Simulation summary

| Formula | System | Method | Remark | Quadrupole interaction constant C_Q of the ⁷¹Ga nucleus [MHz] |
|---|---|---|---|---|
| amorphous InGaZnO₄ quenched at 3 K/ps | Ga atom (bonded to 4 O; 2.96 Å from the defect) at an O vacancy holding one H (charge -1; as H on metal; the missing O was bonded to 1 Ga and 2 Zn; nearest metals Ga at 1.8 Å, Zn at 2.0 Å, Zn at 2.7 Å, Ga at 3.0 Å and Ga at 3.3 Å) | LAK on r²SCAN geometries | such values missed their lab check; a learned potential made the glass; metals trap two of the electrons, and in HSE06 such forms are almost never as stable as charge +1; includes a lasting rearrangement of the glass | 14.5 |